Computed values

Formula  System  Theory  Remark  Result
clean copper (100) surface  reaction [C4H9S]* + Hf(NMe2)4 → NMe2* + [C4H9S]Hf(NMe2)3 (Hf(NMe2)4 = tetrakis(dimethylamido)hafnium) at a full inhibitor layer of butanethiol (bound by BuSH → C4H9S* + ½ H2; 5.9 per nm²), less one molecule per cell,, in-plane cell area 1.01 nm², pressure of the gas 10 Pa  transition-state theory on r2SCAN+rVV10  not checked against measurements; a surface atom is drawn up, over an unknown barrier; an inhibitor lifts off the surface, over an unknown barrier; from a constrained structure, not a true saddle; the reference layer relaxed to a lower form; with estimated vibrations  log₁₀ of the Arrhenius prefactor for the surface reaction starting from the adsorbed state, in s⁻¹, at 250 °C 9.9; lg(k/s⁻¹) for the reaction starting from the adsorbed state, 250 °C -21.2
clean ruthenium (0001) surface  reaction HfI4 → HfI3* + I* at a full inhibitor layer of acetic acid (bound by AcOH → C2H3O2* + ½ H2; 7.6 per nm²), less one molecule per cell,, in-plane cell area 1.57 nm², pressure of the gas 10 Pa  transition-state theory on r2SCAN+rVV10  not checked against measurements; from a constrained structure, not a true saddle; the top may be a constrained point on the way into the layer; with estimated vibrations  log₁₀ of the Arrhenius prefactor for the surface reaction starting from the adsorbed state, in s⁻¹, at 250 °C 12.7
Si(100)-(2×1), with one H on each dimer atom, carrying the product of Ru(PhEt)(Et-chd) → Ru(PhEt)* + Et-chd  reaction RuH(PhEt)* + H2 → RuH2(PhEt·H)*, in-plane cell area 1.18 nm², pressure of the gas 10 Pa  transition-state theory on r2SCAN+rVV10  not checked against measurements; a lower path may exist; the precursor's own reaction is doubtful; with estimated vibrations  log₁₀ of the Arrhenius prefactor for the surface reaction starting from the adsorbed state, in s⁻¹, at 250 °C 12.1; lg(k/s⁻¹) for the reaction starting from the adsorbed state, 250 °C 1.2
clean tungsten (110) surface  reaction [C6H12BO2]* + Hf(NMe2)4 → NMe2* + [C6H12BO2]Hf(NMe2)3* (Hf(NMe2)4 = tetrakis(dimethylamido)hafnium) at a full inhibitor layer of pinacolborane (bound by HBpin → BC6H12O2* + ½ H2; 2.7 per nm²), in-plane cell area 1.48 nm², pressure of the gas 10 Pa  transition-state theory on r2SCAN+rVV10  not checked against measurements; from a constrained structure, not a true saddle; with estimated vibrations  log₁₀ of the Arrhenius prefactor for the surface reaction starting from the adsorbed state, in s⁻¹, at 250 °C 8.5; lg(k/s⁻¹) for the reaction starting from the adsorbed state, 250 °C -35.5
clean molybdenum (110) surface  reaction MoO2Cl2 → MoO2Cl* + Cl* at a full inhibitor layer of CF3C2H4SH (bound by CF3C2H4SH → C3H4SF3* + ½ H2; 5.9 per nm²), less one molecule per cell,, in-plane cell area 1.54 nm², pressure of the gas 10 Pa  transition-state theory on r2SCAN+rVV10  not checked against measurements; from a constrained structure, not a true saddle; the rate leaves out the wait in a deeper state, so may be far too fast; the reference layer relaxed to a lower form; the top may be a constrained point on the way into the layer; the top of the way in, as none of the reaction's own was located; with estimated vibrations  log₁₀ of the Arrhenius prefactor for the surface reaction starting from the adsorbed state, in s⁻¹, at 400 °C 12.2; lg(k/s⁻¹) for the reaction starting from the adsorbed state, 400 °C 7.8
a-Si$_{3}$N$_{4}$ with 4.3 F/nm² and 4.3 NH/nm²  reaction Hf(OtBu)4 → Hf(OtBu)3* + OtBu* (opening one of the surface's Si-N bonds; Hf(OtBu)4 = tetrakis(tert-butoxo)hafnium), in-plane cell area 1.16 nm², pressure of the gas 10 Pa  transition-state theory on r2SCAN+rVV10  this method missed its lab check on sticking probabilities; a higher saddle may lie on the way; crowded by its periodic images; its edge-sharing tetrahedra may be unusually reactive; one patch of a glass that a learned potential made; the slab has a lower form; with estimated vibrations  log₁₀ of the Arrhenius prefactor for the surface reaction starting from the adsorbed state, in s⁻¹, at 250 °C 11.3; lg(k/s⁻¹) for the reaction starting from the adsorbed state, 250 °C 5.7
pristine Ge(100) with tilted dimers in a p(2×2) arrangement  reaction SiCl4 → SiCl3* + Cl*, in-plane cell area 1.28 nm², pressure of the gas 10 Pa  transition-state theory on r2SCAN+rVV10  this method missed its lab check on sticking probabilities; a lower path may exist  log₁₀ of the Arrhenius prefactor for the surface reaction starting from the adsorbed state, in s⁻¹, at 250 °C 11.9; lg(k/s⁻¹) for the reaction starting from the adsorbed state, 250 °C 7.7; decadic logarithm of the reverse reaction rate constant, k in s⁻¹, at 250 °C -4.2; log10 of the reactive sticking probability at 250 °C -4.7
disordered RuO2 layer on Ru(0001), with 3.8 OH per nm² (a model of ruthenium's native oxide)  reaction O-H* + Ru(EtCp)2 → O-Ru(EtCp)* + EtCpH (Ru(EtCp)2 = bis(ethylcyclopentadienyl)ruthenium) at a full inhibitor layer of butylphosphonic acid (bound by BuPO3H2 + OH* → PC4H10O3* + H2O; 3.8 per nm²), less one molecule per cell,, 1.57 nm² cell, gas at 10 Pa  transition-state theory on r2SCAN+rVV10  not checked against measurements; from a constrained structure, not a true saddle; one patch of a glass that a learned potential made; the reference layer relaxed to a lower form; with estimated vibrations  log₁₀ of the Arrhenius prefactor for the surface reaction starting from the adsorbed state, in s⁻¹, at 250 °C 12.6; lg(k/s⁻¹) for the reaction starting from the adsorbed state, 250 °C -39.8